{"compound": "Cs2PdTeSe", "space_group": "Pmc21", "method": "HSE06 hybrid DFT", "volume [Å³ per atom]": 36}
{"compound": "Ge₂Ru₃Sc₃Si", "space_group": "P-62m", "method": "r2SCAN meta-GGA", "lattice constant a [Å]": 6.957, "lattice constant c [Å]": 3.382, "density [g/cm³]": 7.160, "mean distance to the nearest neighbour [Å]": 2.572, "shortest distance between two atoms [Å]": 2.409}
{"compound": "Sc6As5Se", "space_group": "C2/m", "method": "DFT (PBEsol)", "formation energy [eV per atom]": -1.5}
{"compound": "Sc₂FeAg intermetallic", "space_group": "P4/mmm", "system": "(110) face, d_slab = 8.8 Å", "method": "HISS+SOC", "remark": "doubtful: it includes the strain energy of another functional's geometry", "surface energy [J/m²]": 1.8}
{"compound": "cubic Hf₃N₄", "space_group": "I-43d", "system": "calcium-for-hafnium substitution (CaHf), 1 out of 12", "method": "r2SCAN meta-GGA", "lattice constant a [Å]": 6.730, "mean distance from the doped site to its 8 nearest neighbours [Å]": 2.429, "change in volume per atom [%]": 1.010}
{"compound": "GeSi3C3Sn", "space_group": "P3m1", "system": "neutral Ge interstitial, 48-atom cell, from the pure elements", "method": "r2SCAN+SOC", "remark": "doubtful: it includes the strain energy of another functional's geometry", "formation energy [eV]": 1.6}
{"compound": "zirconium tantalum molybdenum sulfide ZrTaMo₂S₈", "space_group": "P-6m2", "system": "neutral vacant molybdenum site (VMo), supercell size: 36 atoms, reference: pure elements", "method": "PET-MAD-S 1.6 (machine-learned potential)", "remark": "doubtful: it includes the strain energy of another functional's geometry", "formation energy [eV]": 6.2}
{"compound": "barium iridium oxide Ba₂Ir₃O₉", "space_group": "I23", "system": "strontium-for-barium substitution (SrBa), 1 out of 4", "method": "BEEF-vdW", "density of states within about 0.4 eV of the Fermi level [states/eV per atom]": 0.645}
{"compound": "indium iron fluoride InFeF₃", "space_group": "Pm-3m", "system": "mercury-for-indium substitution (HgIn), 1 out of 8", "method": "DFT (PBEsol)", "density of states within about 0.4 eV of the Fermi level [states/eV per atom]": 0.655, "spin polarisation near the Fermi level [%]": -100, "net spin moment of the cell [μB]": 33, "largest spin moment on one atom [μB]": 3.623}
{"compound": "Hf3GaN", "space_group": "Cmcm", "system": "(110) surface, 12.7 Å film", "method": "PET-OMAD-S (machine-learned potential)", "surface energy [J/m²]": 2.1}
{"compound": "Ta₅VMo₄ intermetallic", "space_group": "P4/mmm", "system": "(110) face, d_slab = 9.0 Å", "method": "vdW-DF3-opt2", "density of states within about 0.2 eV of the Fermi level [states/eV per atom]": 0.958}
{"compound": "mercury sulfide HgS", "space_group": "Cmc2₁", "measured": "HgS (α (cinnabar), P3121): bulk modulus = 19.4 GPa (298 K)", "method": "MACE-MPA-0 (machine-learned potential)", "bulk modulus [GPa]": 48}
{"compound": "In2Ga4PSb5", "space_group": "P3m1", "system": "neutral Sb vacancy (site 5 of 5), 48-atom cell", "method": "DFT (PBEsol)", "mean outward shift of the defect site's first shell of neighbours [Å]": -0.401, "largest shift of a host atom [Å]": 0.662}
{"compound": "uranium nickel arsenide UNi₂As₂", "space_group": "Cmme", "system": "zinc-for-nickel substitution (ZnNi) (5-fold site), 1 out of 12", "method": "DFT (PBEsol)", "density of states within about 0.4 eV of the Fermi level [states/eV per atom]": 1.459, "spin polarisation near the Fermi level [%]": 68.63, "net spin moment of the cell [μB]": 13.3, "largest spin moment on one atom [μB]": 2.154}
{"compound": "strontium magnesium germanide SrMg₄Ge₃", "space_group": "P4/mmm", "method": "WC", "density of states within about 0.4 eV of the Fermi level [states/eV per atom]": 0.185}
{"compound": "LaRhAgGa₂ intermetallic", "space_group": "Cmme", "system": "copper-for-silver substitution (CuAg), 1 out of 6", "method": "DFT (PBEsol)", "density of states within about 0.4 eV of the Fermi level [states/eV per atom]": 0.538}
{"compound": "(100)-oriented AgCu₂PSe₄ surface", "space_group": "I-42m", "system": "d_slab = 11.4 Å", "method": "r2SCAN meta-GGA", "mean distance to the nearest neighbour [Å]": 2.302, "distance between the film's outermost nuclei [Å]": 11.50, "shortest distance between two atoms [Å]": 2.167}
{"compound": "barium palladium antimonide BaPd₂Sb₂", "space_group": "P4/nmm", "system": "lead-for-antimony substitution (PbSb) (4-fold site), 1 out of 12", "method": "optB88-vdW", "density of states within about 0.4 eV of the Fermi level [states/eV per atom]": 0.524}
{"compound": "RuRhNi₂ intermetallic", "space_group": "I-4m2", "system": "(100) face, d_slab = 7.2 Å", "method": "HSE06 hybrid DFT", "work function [eV]": 5.1}
{"compound": "WRh₃ intermetallic", "space_group": "P6₃/mmc", "system": "magnesium-for-tungsten substitution (MgW), 1 out of 6", "method": "DFT (PBEsol)", "substitution energy [eV]": 0.0}
{"compound": "B2 RuAl", "space_group": "Pm-3m", "system": "Lu substituting for Ru, 1 in 16", "method": "rev-vdW-DF2", "density of states within about 0.4 eV of the Fermi level [states/eV per atom]": 0.752}
{"compound": "ordered Hf₀.₅Zr₀.₅CuSn₂", "space_group": "P4mm", "method": "r2SCAN+D3(BJ)", "density of states within about 0.4 eV of the Fermi level [states/eV per atom]": 0.392}
{"compound": "FO₃PSr", "space_group": "P2₁/c", "method": "HSEsol", "calculated band gap [eV]": 7.2}
{"compound": "lead cadmium sulfide Pb₃Cd₂S₅", "space_group": "C2/m", "method": "r2SCAN meta-GGA", "mean distance from Pb to its 6 nearest neighbours [Å]": 2.951}